DFT results

PBEsol run on KFeSe2 [C2/c], -1.5% biaxial strain in the (001) plane (remark: doubtful: the gap is so narrow that the bands may be inverted) finished: me* = 1.99 mₑ
LDA run on Se4TeZr [C2/m, no. 12], ε_biax = -1.5% in the (100) plane finished: me* = 0.10 mₑ
r2SCAN+rVV10 run on Bi3SbTe6 [R-3m, no. 166], 17% unlike-species pairs, R-3m ordering finished: me* = 0.16 mₑ
r2SCAN run on chalcopyrite copper gallium sulfide finished: me* = 0.17 mₑ [lab value: electron mass 0.13 m_e (phase-shift-difference)]
HSE06 run on Br6InPbSc [P312, no. 149] finished: me* = 2.86 mₑ
r2SCAN run on C6Si5Sn [P-4m2, no. 115] (remark: doubtful) finished: me* = 0.29 mₑ
r2SCAN run on scheelite LuNbO4 [I41/a], +0.8% biaxial strain in the (001) plane finished: me* = 2.29 mₑ
r2SCAN+D4 run on Al4As2GaSb3 [I-4m2, no. 119], ε_biax = -0.5% in the (001) plane (remark: doubtful) finished: me* = 0.27 mₑ